Calculated properties

At the PBEsol on r2SCAN geometries level, Sn on Ni's site in amorphous Ni60Nb40 (mean over sites) (remark: not checked against measurements; a learned potential made the glass; only 1 site gave a value; sites were chosen for an easy hop of the host's atom) shows a binding energy to a neighbouring Ni vacancy (positive if they attract) of 0.29 eV and a barrier to hop into a neighbouring Ni vacancy of 0.17 eV.
According to RPBE on r2SCAN geometries, Bi_Ni substitutional defect in amorphous Ni50Zr50 (sample mean, one value per site) (remark: not checked against measurements; a learned potential made the glass; only 1 site gave a value; sites were chosen for an easy hop of the host's atom) has a binding energy to a neighbouring Ni vacancy (positive if they attract) of 0.22 eV and a barrier to hop into a neighbouring Ni vacancy of 0.36 eV.